At the r2SCAN-L level, Sr2PtCu (P63/mmc, hexagonal) shows a near-Fermi-level density of states (DOS, window half-width ≈ 0.2 eV) of 0.692 states/eV per atom. At the DFT-PBEsol level, Li2Ga3AlIn2 (Immm, orthorhombic) (lattice fixed to that of Zn2Ga3AlIn2) shows a near-Fermi-level density of states (DOS, window half-width ≈ 0.2 eV) of 0.377 states/eV per atom. At the DFT-HSE06 level, Fe6BSi2 (P-62m) (+3% biaxial strain in the (0001) plane) shows a near-Fermi-level density of states (DOS, window half-width ≈ 0.2 eV) of 0.353 states/eV per atom, a spin polarisation of the electronic states near the Fermi level of -34.59 %, a maximum local spin moment of 2.794 μ_B, a strain-induced change in total energy of 19.61 meV atom⁻¹ and a mean in-plane stress (negative in compression) of 8.606 GPa. According to DFT-HSE06, WC-type NbN (P-6m2) (at 1.5 GPa) has a near-Fermi-level density of states (DOS, window half-width ≈ 0.2 eV) of 0.026 states/eV per atom. At the mBEEF level, NiCoSi (P4/nmm, tetragonal) shows a near-Fermi-level density of states (DOS, window half-width ≈ 0.2 eV) of 0.626 states/eV per atom, a spin polarisation of the electronic states near the Fermi level of -59.99 % and a maximum local spin moment of 0.837 μ_B. At the TM level, PtNi2Te3Se3 (R3, rhombohedral) shows a near-Fermi-level density of states (DOS, window half-width ≈ 0.2 eV) of 0.438 states/eV per atom. At the LAK level, V2TeSe6 (P-31m, trigonal) shows a near-Fermi-level density of states (DOS, window half-width ≈ 0.2 eV) of 0.997 states/eV per atom, a spin polarisation of the electronic states near the Fermi level of 84.53 % and a maximum local spin moment of 1.605 μ_B. According to DFT-r2SCAN, L12 TiIr3 (Pm-3m, cubic) (at 2 GPa) has a near-Fermi-level density of states (DOS, window half-width ≈ 0.2 eV) of 0.650 states/eV per atom and a Fermi velocity averaged over the Fermi surface of 4.924 10⁵ m/s. At the MS1 level, Ta4AlW5 (P4/mmm, tetragonal) (-1.2% equibiaxial strain in (100)) shows a near-Fermi-level density of states (DOS, window half-width ≈ 0.2 eV) of 0.682 states/eV per atom. According to TM, Ti2CoSi2 (P4/mbm, tetragonal) has a near-Fermi-level density of states (DOS, window half-width ≈ 0.2 eV) of 0.499 states/eV per atom. At the DFT-r2SCAN level, HfCu4Zn (F-43m, cubic) (under uniaxial strain of -0.5% in the [110] direction) shows a near-Fermi-level density of states (DOS, window half-width ≈ 0.2 eV) of 0.170 states/eV per atom, a strain-induced change in total energy of 0.223 meV atom⁻¹ and a uniaxial tensile stress (negative in compression) of -0.975 GPa. According to LAK, SnAu2GeP4 (I-42m, tetragonal) has a near-Fermi-level density of states (DOS, window half-width ≈ 0.2 eV) of 0.378 states/eV per atom.